{"compound": "am-Ta2O5 with a surface OH concentration of 4.7 per nm²", "system": "N atom (in C12H29N3Ta; bonded to 2 C and Ta; one of 2 alike) of the adsorbed product of the step O-H* + Ta(NtBu)(NEt2)3 → O-Ta(NtBu)(NEt2)2* + HNEt2, coverage 0.79 per nm²", "method": "r²SCAN ΔSCF on r²SCAN+rVV10 geometries", "remark": "not checked against measurements; one small patch, and a learned potential made the glass; the surface is metastable, as it has a lower form; the product may have lower forms", "core-level nitrogen 1s binding-energy shift relative to N bonded to 2 C and Ta in gaseous Ta(NtBu)(NEt2)3 [eV]": -1.05, "initial-state part of the N 1s shift (relative to N bonded to 2 C and Ta in gaseous Ta(NtBu)(NEt2)3) [eV]": -0.20, "final-state (screening) part of the N 1s shift (relative to N bonded to 2 C and Ta in gaseous Ta(NtBu)(NEt2)3) [eV]": -0.85}
{"compound": "RuCp2 adsorbed on Ru(10-15) precovered with 8.9 NH per nm²", "system": "1.69 nm² cell", "method": "rev-vdW-DF2", "remark": "this method missed its lab check on clean surfaces", "adsorbate binding energy (negative = attractive) [eV]": -0.84}
{"compound": "supported Au_5 cluster on bare RuAl(110)", "system": "lowest form found, unreacted with the surface", "method": "RPBE", "remark": "the same calculation in r2SCAN+rVV10 missed its lab check; a larger cell may hold a lower, longer shape", "adatom detachment energy (one atom, final state an isolated adatom) [eV]": 0.05}
{"compound": "formation of 2 SiH3_ads from Si2H6_ads on the Mo(110) surface initially covered with 2.3 × 10¹⁴ Cp per cm²", "system": "1.75 nm² cell", "method": "optB88-vdW//rev-vdW-DF2", "remark": "the same calculation in rev-vdW-DF2 missed its lab check on clean surfaces' barriers; the path may rise further; any barrier to entering the layer is left out; only an estimate, as no saddle converged", "energy of the activated complex relative to the reactant in the gas phase [eV]": -0.47}